At the PBE level, cubic ZrSnO3 (Pm-3m, no. 221) (with the lattice vectors of PbZrO3) shows a hole effective mass (harmonic mean over directions) of 0.408 m0, a Voigt–Reuss–Hill shear modulus of 73.16 GPa, a Hill Young's modulus E_H of 188.7 GPa, a C11 of 281.1 GPa and a C12 of 83.53 GPa.
At the PBE+D3(BJ) level, HfSSe (Pm) (-0.5% biaxial strain in the (001) plane) (remark: doubtful: the gap is so narrow that the bands may be inverted) shows a hole effective mass (harmonic mean over directions) of 0.262 m0.
At the LDA level, calomel (HgCl) (biaxially strained by +2% in the (100) plane) (remark: doubtful) shows a hole effective mass (harmonic mean over directions) of 0.699 m0.
At the PBE+D3 level, BrF3 (Cmc21) (-0.5% biaxial strain in the (001) plane) shows a hole effective mass (harmonic mean over directions) of 2.084 m0.